At the rev-vdW-DF2 level, the decomposition of surface-bound RuO4 to surface-bound RuO3 and O on Ru(10-15) with 14.8 coadsorbed H atoms per nm² (lateral cell area: 1.35 nm²) (remark: the layer has a lower arrangement that the search missed; further bonds break past the saddle) shows a Ru-O distance in the transition state (breaking bond) of 2.88 Å, a magnitude of the transition state's imaginary frequency (rigid slab) of 30 cm-1, a net Bader charge on the adsorbate in the transition state of -2.30 e and a zero-point correction to the forward barrier of 0.00 eV. At the harmonic transition-state theory on RPBE//rev-vdW-DF2 level, *SiIOH → *OH + *SiI on the Si-terminated (112) facet of tetragonal-phase MoSi2 (remark: the surface itself rearranges) shows a log10 of the backward rate constant in s⁻¹ (300 °C, per site at unit coverages) of 5.6. At the PBEsol ΔSCF on r2SCAN+rVV10 geometries level, an N atom (in C8H26HfN4; bonded to H, 2 C and Hf; donating an H bond to O) of reacted Hf(NMe2)4 (turned into C8H26HfN4 (with H2 from the slab, on O)) on hydroxylated monoclinic ZrO2(001), with 7.5 bridging OH per nm² (coverage 0.93 per nm²) (remark: its lab check passed, but had no case like this; other products may be lower) shows a core-level N 1s binding energy (from the vacuum level of the adsorbate-free surface, calibrated to one measured line) of 404.56 eV. According to harmonic transition-state theory on optB88-vdW//rev-vdW-DF2, the reaction Co(iPr-dad)2* → Co(CH3CH(CH3)NCHCNCH(CH3)CH3)(iPr-dad)* + H* on Co/Si-terminated CoSi2(110) (iPr-dad: 1,4-diisopropyl-1,4-diazabutadiene) (remark: the same calculation in rev-vdW-DF2 missed its lab check on barriers) has a log10 of the forward rate constant in s⁻¹ (200 °C) of 5.4, a log10 of the forward rate constant in s⁻¹ (300 °C) of 6.5, a log10 of the forward rate constant in s⁻¹ (400 °C) of 7.3, a log10 of the backward rate constant in s⁻¹ (300 °C, per site at unit coverages) of -8.7 and a log10 of the reaction probability per collision from the gas (300 °C) of 0.0. According to rev-vdW-DF2, atomic I on H-precovered (19.2 nm⁻²) Al-terminated θ-CuAl2(001) (lateral cell area: 1.46 nm²) (remark: the layer rearranges into a higher form than its reference, and a lower one may exist) has a shortest bond from adsorbate I to surface Al of 2.72 Å. At the r2SCAN ΔSCF level, a Zn atom (neighbours O at 1.92, 1.93, 1.98 and 2.08 Å; nearest metal Ga at 2.84 Å) in amorphous In-Ga-Zn-O (In:Ga:Zn = 2:3:1) (defect-free, melt-quenched sample 6) (remark: not checked against measurements; a learned potential made the glass) shows a core-level Zn 2p binding-energy shift (relative to its element's mean in the defect-free film) of 0.16 eV. At the r2SCAN on r2SCAN+rVV10 geometries level, an F atom (bonded to Hf of the surface) of reacted SiMe3F (split into C3H9Si (on O) and F (on Hf)) on bare, unpassivated (-111) surface of the monoclinic polymorph of HfO2 (coverage 0.76 × 10¹⁴ cm⁻²) (remark: other products may be lower) shows a Bader charge of F (ground state) of -0.77 e, a Bader charge of F (with the core hole, counting its charge) of -0.01 e and an adsorbate's gain of Bader electrons with the core hole (which overstates the charge transfer) of 0.21. According to LC-ωPBE-D3(BJ)/SMD//B3LYP-D4, the aqueous cleavage of the Si-N bond of SiF3-NHSi(NH2)3 (a cluster model of silicon nitride) by HF2⁻ (3 further explicit waters, etchant at 1 mol/L, associative path) (remark: this method missed its lab check) has a Gibbs energy of the reactant complex relative to the separated reactants (25 °C) of 21.7 kJ/mol, a Gibbs energy of the first transition state relative to the separated reactants (Si-F forms, 25 °C) of 37.0 kJ/mol, a Gibbs energy of the first intermediate relative to the separated reactants (adduct, 25 °C) of -43.8 kJ/mol, a Gibbs energy of the second transition state relative to the separated reactants (Si-F forms, 25 °C) of -10.7 kJ/mol, a Gibbs energy of the second intermediate relative to the separated reactants (adduct, 25 °C) of -44.5 kJ/mol and a Gibbs energy of the third transition state relative to the separated reactants (H transfer, 25 °C) of -23.7 kJ/mol. According to HSE06, chlorine interstitial (Cl_i) in a-In-Ga-Zn-O with In:Ga:Zn = 1:4:1 (at a site where it relaxes in charge state -1 to a chloride ion with one Cl–Zn bond of 2.43 Å and two Cl–In bonds of 2.83 and 3.00 Å, Fermi level at the CBM, relative to ½Cl2) (remark: a learned potential made the glass; not checked against measurements; one site in one model) has a formation energy (charge -1) of -0.56 eV. At the r2SCAN+rVV10//rev-vdW-DF2 level, the reaction Si3H8* → SiH3SiH2* + SiH3* on Ni/Si-terminated NiSi(111) precovered with 8.6 CO per nm² (1.16 nm² cell) (remark: not checked against measurements; the surface itself rearranges; the layer rearranges into a higher form than its reference, and a lower one may exist) shows a reaction energy (each species adsorbed separately) of 0.23 eV. At the binary-encounter-Bethe (BEB) theory on G0W0 levels//ωB97X-D3(BJ) level, gaseous Si(SiH3)F (name: fluoro(silyl)silicon) (remark: this method missed its lab check) shows a peak total electron-impact ionization cross section of 9.20 Å². According to PBE0-D3(BJ)/SMD//B3LYP-D4, the aqueous cleavage of the Ta-N bond of TaO(OH)2-NHTaO(OH)2 (a cluster model of the oxidised surface of a nitride of Ta) by HF2⁻ (3 further explicit waters, etchant at 1 mol/L, a path on which the metal first binds the new group) (remark: this method missed its lab check; includes the metal's uptake of water; the metal may hold too few waters; forms with a further bridge, which can be much lower, were left out) has a Gibbs energy of the product complex relative to the separated reactants (25 °C) of -205.9 kJ/mol.